DFT results

r2SCAN gives the (20-3) surface plane of Pt3Si4 [C2/m] an E_vac − E_F of 4.78 eV.
r2SCAN gives the (111) surface of PdCu5Ga2 [P-4m2] an E_vac − E_F of 4.62 eV.
r2SCAN predicts that the (112) surface plane of RuCu2Zn5 [I4/mmm] has an E_vac − E_F of 4.48 eV.
r²SCAN+rVV10 predicts that the (20-1) surface plane of Ta2Te2Se [C2/m] has an E_vac − E_F of 4.91 eV.
r2SCAN gives the (110) surface plane of VCr [Pm-3m] (spin-unpolarized) an E_vac − E_F of 4.87 eV.
r²SCAN+rVV10 predicts that the (10-10) surface plane of B8 aluminum arsenide has an E_vac − E_F of 5.45 eV.
r2SCAN predicts that the (331) surface plane of Fe2HfAl [Fm-3m] has an E_vac − E_F of 3.90 eV.
r2SCAN gives the (331) surface of NiRhBe2 [Fm-3m] (no spin) an E_vac − E_F of 4.77 eV.
r²SCAN+rVV10 predicts that the (0001) surface plane of Na2CdSn [P63/mmc] has an E_vac − E_F of 1.99 eV.
r2SCAN predicts that the (001) surface plane of Pd5B [P21/c] has an E_vac − E_F of 4.67 eV.
r2SCAN predicts that the (132) surface plane of SrTi7Ta8C16 [P-1] has an E_vac − E_F of 3.40 eV.
r2SCAN gives the (111) surface plane of Sc12Ni5Al [Immm] (spin-unpolarized) an E_vac − E_F of 3.58 eV.
r2SCAN predicts that the (110) surface plane of SmPt3B [P4mm] has an E_vac − E_F of 3.98 eV.
r2SCAN predicts that the (001) surface of Zr2Ta2C3 [C2/m] has an E_vac − E_F of 3.90 eV.
PBEsol predicts that the (21-30) surface plane of NdVGe3 [P63/mmc] has an E_vac − E_F of 4.40 eV.
r2SCAN gives the (011) surface of Hf3Ni4Ge4 [Immm] (no spin) an E_vac − E_F of 4.24 eV.